| Formula | Symmetry | Method | Remark | Magnetic moment [μB/atom] | experimental value |
|---|---|---|---|---|---|
| B2 YbAu | - | r2SCAN | - | 0.0 | - |
| Mn3In2O8 | No. 5 | PBE | - | 0.2 | - |
| LiCaAl3N4 | I41/a | r²SCAN+rVV10 | - | 0.0 | - |
| ZnBe2Cl6 | No. 43 | PBE | - | 0.0 | - |
| LiUSbO6 | R3 | r2SCAN | - | 0.0 | - |
| Ba3Hg3Bi4 | No. 220 | PBE | - | 0.0 | - |
| Tl2LuCl5 | No. 11 | r²SCAN+rVV10 | - | 0.0 | - |
| Ba3Zr2S7 | No. 63 | r²SCAN+rVV10 | - | 0.0 | - |
| LiMg2Rh2Sb | Amm2 | r2SCAN | - | 0.1 | - |
| EuAl2Sb2O7 | R32 | r2SCAN | - | 0.6 | - |
| lutetium dodecaboride | No. 225 | PBE | - | 0.0 | - |
| vacancy-ordered double perovskite potassium hexachlorotitanate | No. 225 | PBE | - | 0.0 | - |
| Cs2MnI6 | No. 225 | r²SCAN+U+rVV10 | - | 0.3 | - |
| RbNaFe2O4 | No. 82 | r2SCAN | - | 0.0 | - |
| half-Heusler MnPdSb | F-43m | r2SCAN | - | 1.4 | saturation moment per atom = 1.32 μB (C1b) |
| Sr3OsN3 | No. 176 | r2SCAN | - | 0.0 | - |
| MoP4 | C2/c | r²SCAN+rVV10 | - | 0.0 | - |
| CsBiHf2O6 | Pmc21 | PBEsol | - | 0.0 | - |
| CoICl | No. 9 | r2SCAN | - | 0.0 | - |
| LaSn | P4/mmm | PBE | - | 0.0 | - |
| PrTi3Bi4 | No. 69 | r2SCAN | 4f moments left out | 0.0 | - |
| Cs2Sn(OH)6 | No. 148 | r²SCAN+rVV10 | - | 0.0 | - |
| Li4Y3Al7 | Immm | PBE | - | 0.0 | - |
| Cs2KSb | No. 216 | r2SCAN | - | 0.0 | - |
| ScCrRh6C | No. 216 | PBE | - | 0.2 | - |
| Lu2MnPt2 | No. 65 | r2SCAN | - | 0.0 | - |
| Yb2U3O2N3 | No. 139 | r2SCAN | - | 0.0 | - |
| CeRu2B2C | No. 139 | r2SCAN | - | 0.0 | - |
| edgarite (FeNb3S6) | - | PBE | - | 0.0 | - |
| Ti2Fe3Sb2 | No. 160 | r2SCAN | - | 0.0 | - |
| GdRh5H4 | Cccm | r2SCAN | - | 0.7 | - |
| Cs2Ga2Sn3O10 | C2/m | r2SCAN | - | 0.0 | - |